Computed values

DFT (LDA) run on PbSi9(11-20) surface (R3m), 7.9 Å thick (remark: doubtful: it includes the strain energy of another functional's geometry) finished: surface energy = 1.31 J/m2
PW91 run on CaIn2 (P63/mmc) finished: density of states within about 0.4 eV of the Fermi level = 0.178 states/eV per atom
PET-OMat-S+D3(BJ) (machine-learned potential) run on S2Se2SnZr (Pm) finished: shear modulus (Hill average) = 19.41 GPa, Young's modulus (Hill average) = 49.51 GPa, Poisson's ratio (Hill average) = 0.275
DFT-PBE run on GeSiW2 (Pmm2), neutral vacancy on the W sublattice (next to 4 Ge and 2 Si), cell size N_atoms = 32 finished: mean outward shift of the defect site's first shell of neighbours = -0.127 Å, largest shift of a host atom = 0.160 Å
DFT-PBE run on CGeSi2(11-20) surface (R3m), 7.1 Å thick finished: work function = 4.67 eV
WC run on Ge2SiSn(11-20) surface (P3m1), H-terminated 4.1 Å slab finished: ionization energy = 5.34 eV
r²SCAN+rVV10 run on Pb2CuTeO6 (I4/m), N substituting for O (1-fold site), 1 in 30 finished: net spin moment of the cell = 6 μB, largest spin moment on one atom = 0.693 μB
DFT (LDA) run on GaInSe2 (P-3m1) (remark: doubtful: it includes the strain energy of another functional's geometry) finished: formation energy = -0.49 eV/atom